Simulation summary

compound	case	method	remark	Δlog₁₀(uptake rate) at 400 °C (bare Si minus Si3N4)	Δlog₁₀(uptake rate) at 500 °C (bare Si minus Si3N4)	Δlog₁₀(uptake rate) at 600 °C (bare Si minus Si3N4)
bare Si(100), with buckled dimers (p(2×2)) versus amorphous Si3N4 with 4.3 NH2 and 4.3 NH per nm²	initial uptake of SiHCl3 with no inhibitor, precursor at 10 Pa	transition-state theory on optB88-vdW//r2SCAN+rVV10 (no better than guessing on published processes)	r2SCAN+rVV10 missed its lab check on sticking probabilities; first steps on ideal surfaces, not a film's selectivity; one patch of a glass that a learned potential made; the slab has a lower form; this approach missed its lab check on selectivity; uptake on Si3N4 may be too low	0.8	0.8	0.5